Mn3Cu4Ge2 (space group P-62m) by PBEsol+DMFT -> largest lasting moment of a d shell in the paramagnet 3.201 μB, largest instantaneous moment of a d shell 3.417 μB
Ruddlesden-Popper Sr3Fe2O6 (space group I4/mmm), Cd_Fe, 1 in 8 by PBEsol+DMFT (remark: not the ground state) -> largest lasting moment of a d shell in the paramagnet 4.607 μB, largest instantaneous moment of a d shell 4.646 μB
Mg2VI6 (space group C2/m) by PBEsol+DMFT -> largest lasting moment of a d shell in the paramagnet 3.020 μB, largest instantaneous moment of a d shell 3.109 μB
Y2Co2Ga (space group C2/m), Ge_Ga, 1 in 6 by PBEsol+DMFT -> largest lasting moment of a d shell in the paramagnet 0.336 μB, largest instantaneous moment of a d shell 1.451 μB
Cu2MnSiS4 (space group I-42m) by PBEsol+DMFT -> largest lasting moment of a d shell in the paramagnet 4.770 μB, largest instantaneous moment of a d shell 4.795 μB
Sr2FeAlO6 (space group P4/mmm), Zn_Al, 1 in 4 by PBEsol+DMFT -> largest lasting moment of a d shell in the paramagnet 3.036 μB, largest instantaneous moment of a d shell 3.286 μB
GeCu2O4 (space group C2/c), B_Ge, 1 in 4 by PBEsol+DMFT -> largest lasting moment of a d shell in the paramagnet 0.724 μB, largest instantaneous moment of a d shell 0.922 μB
MnIr2Al3 (space group P4/mmm) by PBEsol+DMFT -> largest lasting moment of a d shell in the paramagnet 2.434 μB, largest instantaneous moment of a d shell 2.869 μB